With DFT-PBEsol, we obtain for the band of the O-H stretch of weakly hydrogen-bonded OH bonded to Si (the higher in wavenumber of 2 such; one mode per cell) at the reacting site after the step O-H* + BCl3 → O-BCl2* + HCl on α-cristobalite SiO2(101) with 4.9 single silanols per nm² (1.6 nm² cell) (remark: not checked against measurements; the product may have lower forms) an infrared intensity I⊥ (per cell, field perpendicular to the surface plane) of 0.6 km/mol.
With r2SCAN+rVV10, we obtain for the band of the symmetric C-H stretch of CH3 bonded to Ge (one mode per cell) at the reacting site after the step GeH3CH3(g) → GeH2CH3* + H* (at the two atoms of one dimer (bare Si and bare Si)) on bare Si(001)-2×1 (2.4 nm² surface cell) (remark: not checked against measurements; the product may have lower forms) an infrared intensity I⊥ (per cell, field perpendicular to the surface plane) of 0.0 km/mol.
Calculations on the band of the antisymmetric Hf-O stretch of O bonded to two Hf and Mo (one mode per cell) at the reacting site before the step O-MoF5* + H2O → O-MoF4(OH)* + HF (earlier: MoF6 binds at O-H and loses F as HF) on OH-covered monoclinic HfO2(-111) (2.3 terminal OH nm⁻², 2.3 bridging OH nm⁻²) (1.3 nm² surface cell) with DFT-PBEsol (remark: not checked against measurements; other bonds also changed, which the equation doesn't show; rough, from few k-points) yield an in-plane IR intensity per cell (x + y) of 65 km/mol.
Calculations on the band of the bend of OH bonded to two Zn (one mode per cell) at the reacting site before the step O-H* + HfCl4 → O-HfCl3* + HCl on a-InGaZnO4 (6.9 OH/nm²) (1.2 nm² surface cell) with DFT-PBEsol (remark: not checked against measurements; one small patch, and a learned potential made the glass; rough, from few k-points) yield an in-plane IR intensity per cell (x + y) of 140 km/mol.
With DFT-PBEsol, we obtain for the band of the O-H stretch of hydrogen-bonded OH bonded to three Ti (the higher in wavenumber of 2 such; one mode per cell) at the reacting site after the step O-H* + MoO2Cl2 → O-MoO2Cl* + HCl on TiN(111), with a full layer of O in the places of the next N, and H on one O in three (0.9 nm² cell) (remark: not checked against measurements; an idealized termination; the product may have lower forms) an infrared intensity I⊥ (per cell, field perpendicular to the surface plane) of 9.6 km/mol.
Calculations on the band of the symmetric Mo-O stretch of O bonded to Ir and Mo (one mode per cell) at the reacting site after the step MoO2Cl2 → MoO2Cl* + Cl* on bare Ir(111) (1.0 nm² cell) with r2SCAN+rVV10 (remark: not checked against measurements; the product may have lower forms) yield an infrared intensity I⊥ (per cell, field perpendicular to the surface plane) of 1.0 km/mol.
With r2SCAN+rVV10, we obtain for the band of the bend of CH bonded to two C and Mo (the lower in wavenumber of 2 such; one mode per cell) at the reacting site before the step C5H5* → C5H4* + H* (earlier: Cp is adsorbed alone) on clean Mo(110) (1.1 nm² surface cell) (remark: not checked against measurements) an infrared intensity I⊥ (per cell, field perpendicular to the surface plane) of 6.4 km/mol.
With DFT-PBEsol, we obtain for the band of the bend of SiH bonded to two Ge and Si (2 modes per cell) at the reacting site after the step SiH2Cl2(g) → SiHCl2* + H* (at the two atoms of one dimer (bare Si and bare Si)) on Si0.5Ge0.5(001)-2×1 (clean) (2.5 nm² surface cell) (remark: not checked against measurements; the product may have lower forms) an infrared intensity I⊥ (per cell, field perpendicular to the surface plane) of 0.9 km/mol.